DFT results

Nb substituting for one Sc atom at a depth of 0.2 Å in Al/Sc-terminated Al3Sc(111) | rev-vdW-DF2 (remark: this method missed its lab check on pure metals; run without spin, though it may be magnetic) | substitution energy (Nb taken from solid Nb, Sc returned to solid Sc) 0.26 eV | segregation energy (from the like site 4.9 Å deep, negative if this site is favored) -0.34 eV
(100) face of copper with one tantalum atom incorporated substitutionally in its first atomic layer | rev-vdW-DF2 (remark: this method missed its lab check on pure metals) | substitution energy (Ta taken from solid Ta, Cu returned to solid Cu) 2.03 eV | segregation energy (from the like site 5.4 Å deep, negative if this site is favored) 0.95 eV
Br_Si in TiSi2(111) (C54 phase, Si termination, depth 4.4 Å), axes a < b < c | RPBE on rescaled rev-vdW-DF2 geometries (remark: the same calculation in rev-vdW-DF2 missed its lab check on pure metals; the clean surface is partly reconstructed) | substitution energy (Br taken from gaseous HBr minus ½ H2, Si returned to solid Si) 2.83 eV
substitutional C at a site 0.7 Å below the Mo(111) surface, C relaxes off the site | r2SCAN+rVV10 on rescaled rev-vdW-DF2 geometries (remark: the same calculation in rev-vdW-DF2 missed its lab check on pure metals; a host atom moved far off its site; metastable, as a structure with a displaced host atom lies lower) | substitution energy (C taken from gaseous CH4 minus 2 H2, Mo returned to solid Mo) 2.40 eV | segregation energy (from the like site 5.2 Å deep, negative if this site is favored) -1.90 eV
C_Ru in RuAl(100) (Al-terminated, site depth 1.3 Å), C relaxes off the site | BEEF-vdW on rescaled rev-vdW-DF2 geometries (remark: the same calculation in rev-vdW-DF2 missed its lab check on pure metals) | substitution energy (C taken from gaseous CH4 minus 2 H2, Ru returned to solid Ru) 4.05 eV | segregation energy (from the like site 4.3 Å deep, negative if this site is favored) -0.15 eV
C-substituted NiSi2(111) (Si-terminated, one Si → C, site depth 1.4 Å), C relaxes off the site | r2SCAN+rVV10 on rescaled rev-vdW-DF2 geometries (remark: the same calculation in rev-vdW-DF2 missed its lab check on pure metals; metastable, as a structure with a displaced host atom lies lower) | substitution energy (C taken from gaseous CH4 minus 2 H2, Si returned to solid Si) 5.13 eV
substitutional Ge at a site 4.4 Å below the W(110) surface | r2SCAN+rVV10 on rescaled rev-vdW-DF2 geometries (remark: the same calculation in rev-vdW-DF2 missed its lab check on pure metals) | substitution energy (Ge taken from solid Ge, W returned to solid W) 1.17 eV
Co/Si-terminated CoSi(100) with one Si atom in the outermost plane replaced by S, S relaxes off the site | rev-vdW-DF2 (remark: this method missed its lab check on pure metals; the clean slab may be magnetic) | substitution energy (S taken from gaseous H2S minus H2, Si returned to solid Si) -0.22 eV
single Cl-for-Si substitution 2.3 Å deep in the Mo/Si-terminated (110) slab of tetragonal MoSi2 | rev-vdW-DF2 (remark: this method missed its lab check on pure metals) | substitution energy (Cl taken from gaseous HCl minus ½ H2, Si returned to solid Si) 3.39 eV | segregation energy (from the like site 4.5 Å deep, negative if this site is favored) -0.31 eV
(111) face of palladium with one gallium atom incorporated substitutionally in its first atomic layer | RPBE on rescaled rev-vdW-DF2 geometries (remark: the same calculation in rev-vdW-DF2 missed its lab check on pure metals) | substitution energy (Ga taken from gaseous GaH3 minus 3/2 H2, Pd returned to solid Pd) -3.26 eV | segregation energy (from the like site 4.5 Å deep, negative if this site is favored) -0.04 eV
C in place of one Al atom 4.7 Å below the Al-terminated θ-CuAl2(001) surface, C relaxes off the site | rev-vdW-DF2 (remark: this method missed its lab check on pure metals) | substitution energy (C taken from gaseous CH4 minus 2 H2, Al returned to solid Al) 3.50 eV
Sb in place of one Si atom 6.1 Å below the Si-terminated CoSi2(111) surface | RPBE on rescaled rev-vdW-DF2 geometries (remark: the same calculation in rev-vdW-DF2 missed its lab check on pure metals; the thin clean slab is slightly more stable with its upper planes slid) | substitution energy (Sb taken from gaseous SbH3 minus 3/2 H2, Si returned to solid Si) 0.71 eV
Ru in place of one Si atom 0.6 Å below the Ni-terminated δ-Ni2Si(100) surface, axes b < a < c | r2SCAN+rVV10 on rescaled rev-vdW-DF2 geometries (remark: the same calculation in rev-vdW-DF2 missed its lab check on pure metals; the clean slab may be magnetic) | substitution energy (Ru taken from solid Ru, Si returned to solid Si) 3.07 eV
Ta in place of one Si atom in the top plane of the Si-terminated PtSi(011) surface, axes b < a < c, Ta relaxes off the site | RPBE on rescaled rev-vdW-DF2 geometries (remark: the same calculation in rev-vdW-DF2 missed its lab check on pure metals; a host atom moved far off its site) | substitution energy (Ta taken from solid Ta, Si returned to solid Si) 2.28 eV | segregation energy (from the like site 5.1 Å deep, negative if this site is favored) 0.49 eV
Ga in place of one W atom 3.1 Å below the Si-terminated tetragonal WSi2(112) surface | rev-vdW-DF2 (remark: this method missed its lab check on pure metals) | substitution energy (Ga taken from gaseous GaH3 minus 3/2 H2, W returned to solid W) 1.21 eV | segregation energy (from the like site 5.1 Å deep, negative if this site is favored) -0.45 eV
substitutional Si at a site 5.2 Å below the Rh(110) surface | BEEF-vdW on rescaled rev-vdW-DF2 geometries (remark: the same calculation in rev-vdW-DF2 missed its lab check on pure metals) | substitution energy (Si taken from solid Si, Rh returned to solid Rh) -1.36 eV
substitutional O at a site 4.6 Å below the Nb(110) surface, O relaxes off the site | rev-vdW-DF2 (remark: this method missed its lab check on pure metals) | substitution energy (O taken from gaseous H2O minus H2, Nb returned to solid Nb) 0.26 eV
P_Ta in TaSi2(10-12) (Si-terminated, site depth 0.8 Å), P relaxes off the site | RPBE on rescaled rev-vdW-DF2 geometries (remark: the same calculation in rev-vdW-DF2 missed its lab check on pure metals) | substitution energy (P taken from gaseous PH3 minus 3/2 H2, Ta returned to solid Ta) 1.86 eV
tantalum in place of an titanium atom in amorphous Ti42C17N41, mean over sites | PBEsol on r2SCAN geometries (remark: not checked against measurements; a learned potential made the glass) | substitution energy (against bulk Ta and bulk Ti) 0.76 eV
O_Mo in Mo3Si(110) (Si-terminated, site depth 4.1 Å), O relaxes off the site | r2SCAN+rVV10 on rescaled rev-vdW-DF2 geometries (remark: the same calculation in rev-vdW-DF2 missed its lab check on pure metals) | substitution energy (O taken from gaseous H2O minus H2, Mo returned to solid Mo) 2.95 eV
Ni in place of one Si atom in the top plane of the Ni/Si-terminated NiSi(111) surface, axes b < a < c, Ni relaxes off the site | BEEF-vdW on rescaled rev-vdW-DF2 geometries (remark: the same calculation in rev-vdW-DF2 missed its lab check on pure metals; a host atom moved far off its site) | substitution energy (Ni taken from ferromagnetic solid Ni, Si returned to solid Si) 0.53 eV | segregation energy (from the like site 4.9 Å deep, negative if this site is favored) -0.73 eV
Ag_Ta in Al3Ta(110) (Al-terminated, site depth 1.3 Å), Ag relaxes off the site | r2SCAN+rVV10 on rescaled rev-vdW-DF2 geometries (remark: the same calculation in rev-vdW-DF2 missed its lab check on pure metals) | substitution energy (Ag taken from solid Ag, Ta returned to solid Ta) 1.60 eV | segregation energy (from the like site 4.0 Å deep, negative if this site is favored) -0.42 eV
In in place of one Nb atom 3.3 Å below the Si-terminated NbSi2(10-12) surface | BEEF-vdW on rescaled rev-vdW-DF2 geometries (remark: the same calculation in rev-vdW-DF2 missed its lab check on pure metals) | substitution energy (In taken from gaseous InH3 minus 3/2 H2, Nb returned to solid Nb) 1.98 eV | segregation energy (from the like site 4.1 Å deep, negative if this site is favored) -0.39 eV
Ga in place of one Ir atom in the top plane of the stepped Ir(211) surface | BEEF-vdW on rescaled rev-vdW-DF2 geometries (remark: the same calculation in rev-vdW-DF2 missed its lab check on pure metals) | substitution energy (Ga taken from gaseous GaH3 minus 3/2 H2, Ir returned to solid Ir) -3.21 eV | segregation energy (from the like site 4.6 Å deep, negative if this site is favored) -1.66 eV